Simulation summary

Formula & Symmetry & System & Functional & Remark & Result \\
\hline
BaRuTeO$_6$ & P312 & - & DFT-HSE06 & - & volume 15 Å3/atom \\
LaCoC(001) & P2$_1$/c & 11.1 Å thick layer & OFR2 & - & electron work function 2.7 eV \\
L12 NbRu$_3$ & - & substitutional In impurity at the Nb site, 1/8 substitution & DFT-r2SCAN & - & lattice parameter a 3.878 Å; mean dopant–neighbour distance over the 12 closest atoms 2.774 Å; change in cell volume per atom 0.502 % \\
HfZr2AuN & P4/mmm & - & DFT-HSE06 & - & v$_t$ (polycrystal) 2.968 km/s; Debye temperature from elastic constants 380.4 K \\
MgLaRhGe$_2$(100) & I$\bar{4}$m2 & 8.3 Å thick layer & EV93 & - & electron work function 2.9 eV \\
Ca2SiO4 & C2/c & (001) surface, 8.9 Å film & r²SCAN+D3(BJ) & - & EA 2.2 eV \\
LaZrSi & P4/nmm & - & PET-MAD-S 1.6 (machine-learned potential) & - & formation energy from the elements -0.7 eV per atom \\
V$_2$Pt(101) & I4/mmm & 12.9 Å thick layer & HSE12 & - & average DOS within approximately ±0.2 eV of the Fermi level 0.451 states/eV per atom \\
Mg$_2$Sc$_6$O & Fm$\bar{3}$m & - & AM05+U & - & average DOS within approximately ±0.4 eV of the Fermi level 1.151 states/eV per atom \\
Ta$_3$Nb$_2$CrC$_6$ & P3m1 & substitutional Mn impurity at the Cr site, 1/4 substitution & DFT-HSE06 & - & average DOS within approximately ±0.4 eV of the Fermi level 0.250 states/eV per atom; spin polarisation near the Fermi level -4.87 %; total spin magnetic moment of the cell 10.78 μ_B; maximum site-projected spin moment 3.443 μ_B \\
ScO$_2$ (scandium dioxide) & C2/m & substitutional Mg impurity at the Sc site, 1/8 substitution & DFT-r2SCAN & - & lattice parameter a 6.502 Å; unit-cell edge length b 3.334 Å; length of lattice vector c 5.871 Å; mean dopant–neighbour distance over the 7 closest atoms 2.192 Å; change in cell volume per atom 0.059 % \\
stannite-type copper zinc tin sulfide & - & substitutional Hg impurity at the Zn site, 1/4 substitution & SCAN0 & - & computed maximum gap around the Fermi energy 1.887 eV; computed ε(lowest unoccupied) − ε(highest occupied) 1.887 eV \\
W$_2$Si & P$\bar{3}$1m & - & DFT-HSE06 & - & average DOS within approximately ±0.4 eV of the Fermi level 0.317 states/eV per atom \\
ScNiGa$_2$(001) & Cmcm & 6.4 Å thick layer & PBEsol+DMFT & - & computed energy gap 0.0 eV \\
NaBa3Ta2O9 & P-3m1 & neutral Na-on-Ba antisite (site 1 of 2), 30-atom cell, from the pure elements & DFT-r2SCAN & - & defect formation energy 5.6 eV \\
MgHgSi$_2$As$_4$ & I$\bar{4}$ & substitutional Sb impurity at the Si site (site 2 of 2), 1/16 substitution & DFT-PBEsol & doubtful: the k-mesh, or the interpolation on it, may be too coarse & ΔE$_{sub}$ 1.2 eV \\
MgZn$_7$S$_4$Se$_4$ & Cm & substitutional P impurity at the S site (site 2 of 4), 1/8 substitution & DFT-r2SCAN & - & lattice parameter a 14.46 Å; unit-cell edge length b 3.925 Å; length of lattice vector c 13.66 Å; mean dopant–neighbour distance over the 4 closest atoms 2.324 Å; change in cell volume per atom 0.093 % \\
CrAl5 & C2/c & - & vdW-DF-cx & - & average DOS within approximately ±0.4 eV of the Fermi level 0.370 states/eV per atom \\
Ta$_7$VC$_8$ & P$\bar{1}$ & neutral Ta monovacancy (site 4 of 4), periodic cell with 32 atoms & r²SCAN+SOC & - & average DOS within approximately ±0.4 eV of the Fermi level 0.318 states/eV per atom \\
L12 VPd$_3$ & - & - & DFT-PBEsol & - & minimum optical phonon frequency ω$_{min}$ at the Γ point (imaginary modes negative) 142.1 cm⁻¹ \\
YIn$_3$Te$_4$ & R$\bar{3}$m & neutral Y monovacancy, 32-atom simulation cell, with respect to the elemental phases & MACE-MPA-0 (machine-learned potential) & - & defect formation energy 4.0 eV \\
BeCd$_4$Se$_2$S$_3$ & C2 & - & PET-OMAD-S+D3(BJ) (machine-learned potential) & - & volume 23 Å3/atom \\
InGa$_7$P$_8$ & Amm2 & neutral In antisite on the Ga site (site 4 of 4), 32-atom simulation cell, with respect to the elemental phases & DFT-HSE06 & doubtful: it includes the strain energy of another functional's geometry & defect formation energy 0.7 eV \\
Mg$_6$SiCTe$_2$ & Fm$\bar{3}$m & - & revTPSS & - & volume 21 Å3/atom \\
Zn2TiO4 & Imma & neutral Zn vacancy (6-fold site), 28-atom cell & DFT-r2SCAN & - & average displacement of first-nearest-neighbor atoms away from the defect site 0.104 Å; largest displacement of a host atom 0.171 Å \\
TlSe-type KInS$_2$ & I4/mcm & neutral K monovacancy, 32-atom simulation cell, with respect to the elemental phases & DFT-r2SCAN & - & defect formation energy 3.7 eV \\
HfZr$_3$S$_8$ & R$\bar{3}$m & nanosheet, number of layers: 1 & HSE12 & - & computed direct band gap 2.271 eV \\
La$_4$PtSeS$_2$ & Imma & - & DFT-PBEsol & - & volume 26 Å3/atom \\
LiYPtGe & F$\bar{4}$3m & - & PET-OMAD-S (machine-learned potential) & - & volume 17 Å3/atom \\
CsHg$_2$InTe$_4$ & I222 & - & DFT-HSE06 & - & computed maximum gap around the Fermi energy 2.192 eV; computed ε(lowest unoccupied) − ε(highest occupied) 2.192 eV \\
ScHfMn4 & F-43m & - & DFT-PBEsol & - & average DOS within approximately ±0.4 eV of the Fermi level 1.208 states/eV per atom; maximum site-projected spin moment 0.494 μ_B \\
RuPtNi$_2$ & P4/mmm & - & DFT (LDA) & - & average DOS within approximately ±0.2 eV of the Fermi level 1.137 states/eV per atom \\